Calculations on fergusonite lutetium niobate (space group C2/c) (uniaxial strain ∥ [010]: +2%) with HSE12s+SOC yield a theoretical minimum vertical band gap of 5.739 eV, a harmonic average of the effective mass of holes over crystal directions of 1.690 m₀, a strain energy of 3.045 meV per atom and an applied uniaxial stress (σ > 0 for tension) of 4.079 GPa.
Calculations on C18H14O2S2 (space group P-1) (under 4 GPa) with OFR2 yield a theoretical minimum vertical band gap of 0.975 eV.
Calculations on tungsten bronze K2LaNb5O15 ((001)-plane biaxial strain: -2.4%) with HSE06 yield a theoretical minimum vertical band gap of 3.671 eV.
With HISS+SOC, we obtain for Cs2O (space group R-3m) a theoretical minimum vertical band gap of 2.730 eV.
With PBEsol, we obtain for MgBi2O6 (space group P-31m) a theoretical minimum vertical band gap of 0.287 eV. When MgBi2O6 (P42/mnm) is measured, the band gap is 1.8 eV (approximate, n-type conducting).
With GW (G0W0@HSE06), we obtain for Sc2Si4O11 (space group P-1) (under 3 GPa) a theoretical minimum vertical band gap of 7.703 eV.
Calculations on C52H32N6 (space group P-1) with optPBE-vdW yield a theoretical minimum vertical band gap of 1.451 eV.
Calculations on BaLa2Nb2O9 (space group I4/mmm) with rMS-RPBEl yield a theoretical minimum vertical band gap of 2.090 eV.
With PBEsol, we obtain for HgMg3S3Te (space group R3m) a theoretical minimum vertical band gap of 0.186 eV.
Calculations on a nanosheet of antimony trisulfide (uniaxial ε = +0.8% along the shortest lattice translation) with HSE06@PBE yield a theoretical minimum vertical band gap of 2.133 eV.
Calculations on C8H12N4 (space group P-1) with AK13 yield a theoretical minimum vertical band gap of 3.461 eV.
Calculations on C10H20N6NiO8S2 (space group P-1) with DSH yield a theoretical minimum vertical band gap of 7.213 eV.